hexagonal BeO(11-20)/cubic RuSi(110) by r2SCAN+rVV10 with HSE06 band edges → valence band offset (BeO relative to RuSi) -4.92 eV, conduction band offset (BeO relative to RuSi) 3.98 eV
P63/mmc Be(10-11) on Pna21 BiInO3(100), fit 3 by r2SCAN+rVV10 → shortest interatomic distance across the interface 1.56 angstrom, interface dipole potential 0.634 eV
P63/mmc MoS2(0001) on P-1 Mg2V2O7(001) by r2SCAN+rVV10 → ideal work of separation (W_sep) 0.280 J m⁻², shortest interatomic distance across the interface 2.86 angstrom, interface dipole potential -0.0252 eV
tetragonal MnPd(110)/trigonal Si3N4(10-10) interface by r2SCAN+rVV10 with HSE06 band edges (remark: this method failed a lab check: a barrier's change between two metals on one substrate) → Schottky barrier Φn 4.18 eV, Schottky barrier Φp 1.96 eV
cubic GaAs(110) on M'-GdTaO4(001) by r2SCAN+rVV10 → ideal work of separation (W_sep) 0.601 J m⁻², shortest interatomic distance across the interface 1.94 angstrom, interface dipole potential 0.507 eV
hexagonal Ti2InN(0001) on sulvanite-type Cu3TaTe4(110) by r2SCAN+rVV10 → shortest interatomic distance across the interface 2.48 angstrom, interface dipole potential -0.193 eV
bcc Na(110) on rhombohedral KErTe2(10-11) by r2SCAN+rVV10 (remark: this method failed a lab check: work of separation) → ideal work of separation (W_sep) 0.367 J m⁻²
Zr6C5 (C2/m) by DFT (r2SCAN) → volumetric mass density 6.39 g/cm3, signed distance to the hull of all other phases (positive above) -15 meV/atom, cohesive energy 7.54 eV/atom, DOS(EF) 0.23 per eV per atom
cubic intermetallic LiMg2Ga (Fm-3m) by DFT (r2SCAN) → calculated band gap 0.0 eV
hexagonal AlB2(10-11)/tetragonal Cu2HgSiTe4(001) interface, fit 2 by r2SCAN+rVV10 with HSE06 band edges (remark: this method failed a lab check: a barrier's change between two metals on one substrate) → Schottky barrier Φn 0.132 eV, Schottky barrier Φp 0.562 eV
tetragonal silver cadmium aluminum telluride AgCdAlTe3 (I-42d) by DD-r2SCANH with spin-orbit coupling → energy by which the lowest direct gap exceeds the band gap with the DD-r2SCANH functional 0.00 eV
junction between KNbO3 and KTaO3, strained to KTaO3 (001) by a dielectric-dependent hybrid + spin-orbit coupling (remark: this method failed a lab check: barrier for electrons) → conduction band offset (KTaO3 relative to KNbO3) 0.663 eV
SiO2(101) [P41212]/rhombohedral KLaS2(0001) by r2SCAN+rVV10 with HSE06 band edges → valence band offset (SiO2 relative to KLaS2) -4.45 eV, conduction band offset (SiO2 relative to KLaS2) -0.341 eV
cubic GaAs(110)/cubic SrTiO3(110) by r2SCAN+rVV10 with HSE06 band edges → valence band offset (GaAs relative to SrTiO3) 3.16 eV, conduction band offset (GaAs relative to SrTiO3) 1.13 eV; vs expt.: the interface of GaAs with SrTiO3: valence band offset = 2.5 eV (GaAs's edge is the higher, MBE film, XPS), conduction band offset = 0.6 eV (in size, MBE film, XPS)
defect chalcopyrite ZnAl2Te4(100)/cubic GaAs(110) by r2SCAN+rVV10 with HSE06 band edges → valence band offset (ZnAl2Te4 relative to GaAs) -0.899 eV, conduction band offset (ZnAl2Te4 relative to GaAs) -0.00853 eV
TiO2(112) [I41/amd] on cubic Si(110), fit 3 by r2SCAN+rVV10 → ideal work of separation (W_sep) 1.59 J m⁻², shortest interatomic distance across the interface 1.68 angstrom, interface dipole potential 0.146 eV
cubic Mg2Sn(111) on orthorhombic SrHfO3(010) by r2SCAN+rVV10 → ideal work of separation (W_sep) 1.25 J m⁻², shortest interatomic distance across the interface 2.06 angstrom, interface dipole potential 1.41 eV
P6/mmm MgB2(0001) on P21/m Bi2In4S9(001) by r2SCAN+rVV10 → shortest interatomic distance across the interface 2.31 angstrom, interface dipole potential 1.84 eV
Ni(111)/Ga2O3(100) (β-gallia type) by r2SCAN+rVV10 with HSE06 band edges → Schottky barrier Φn 0.537 eV; vs expt.: Ni on Ga2O3 (β): Schottky barrier for electrons = 1.07 eV (film, 298 K, Ni/Au contact on Si-doped epitaxial layer)
Fm-3m CaO(100) on F-43m BAs(100) by r2SCAN+rVV10 with HSE06 band edges → valence band offset (CaO relative to BAs) -3.42 eV, conduction band offset (CaO relative to BAs) 0.136 eV
Ir(111)/litharge-structured PbO(001) by r2SCAN+rVV10 → interfacial separation 2.56 angstrom
cubic V3Sn(110) on tetragonal CuInSe2(110) by r2SCAN+rVV10 (remark: this method failed a lab check: work of separation) → ideal work of separation (W_sep) 2.82 J m⁻²
rock-salt NaI(110) on orthorhombic Sc2S3(001) by r2SCAN+rVV10 → ideal work of separation (W_sep) 0.472 J m⁻², shortest interatomic distance across the interface 2.71 angstrom, interface dipole potential -0.652 eV
L12 NbIr3(110) on tetragonal SnO2(110) by r2SCAN+rVV10 → shortest interatomic distance across the interface 2.08 angstrom, interface dipole potential -1.62 eV